{"compound": "BaCaMgBi2", "space_group": "Cmc21", "method": "r2SCAN shifted to the HSE06 gap + spin-orbit coupling", "refractive index at long wavelengths": 3.41, "electronic permittivity": 11.7, "refractive index at 589 nm": 3.97, "birefringence at long wavelengths": 0.094, "birefringence at 589 nm": 0.372, "onset of direct absorption at 1 per μm [eV]": 0.86}
{"compound": "Cs₂NpPuSe₄", "space_group": "P2/m", "method": "r2SCAN+rVV10 shifted to the HSE06 gap", "refractive index at long wavelengths": 2.39, "electronic permittivity": 5.72, "refractive index at 589 nm": 2.42, "birefringence at long wavelengths": 0.302, "birefringence at 589 nm": 0.471, "onset of direct absorption at 1 per μm [eV]": 1.65}
{"compound": "CsInSe₄Y₂", "space_group": "P6̄m2", "method": "r2SCAN+rVV10 shifted to the HSE06 gap", "refractive index at long wavelengths": 2.57, "electronic permittivity": 6.61, "refractive index at 589 nm": 2.82, "birefringence at long wavelengths": 0.051, "birefringence at 589 nm": 0.088, "onset of direct absorption at 1 per μm [eV]": 2.64}
{"compound": "C₁₅H₁₈Cl₂O", "space_group": "C2", "method": "r2SCAN+rVV10 shifted to the HSE06 gap", "refractive index at long wavelengths": 1.70, "electronic permittivity": 2.88, "refractive index at 589 nm": 1.73, "birefringence at long wavelengths": 0.121, "birefringence at 589 nm": 0.132, "Abbe number": 34}